We ran PBEsol on HSE06 geometries on Ga on Al's site next to a vacancy of Al in wurtzite AlN (space group P63mc) (charge -2, spin 1/2, about Cs symmetry, nucleus: Al with 4 N at 1.80 to 1.93 Å, 3.8 Å from the atom with the most spin, mean of 2 alike) and found that its quadrupole coupling eQVzz/h of ²⁷Al is -8.32 MHz and its net spin on the atom (in its Voronoi cell) is 0.001 electrons.

We ran HSE06 on the Irᵢ defect in alpha-Al₂O₃ (space group R3̄c) (charge -2, spin 1/2, about C1 symmetry, nucleus: Al with 4 O at 1.78 to 1.92 Å and 1 Ir at 2.21 Å, 2.21 Å from the atom with the most spin) (remark: a lower, rearranged state exists) and found that its quadrupole coupling eQVzz/h of ²⁷Al is -18.8 MHz, its field-gradient asymmetry η is 0.21, its net spin on the atom (in its Voronoi cell) is -0.004 electrons, its net s spin on the atom (in its PAW sphere) is -0.002 electrons, its net p spin on the atom (in its PAW sphere) is -0.002 electrons and its net d spin on the atom (in its PAW sphere) is -0.001 electrons.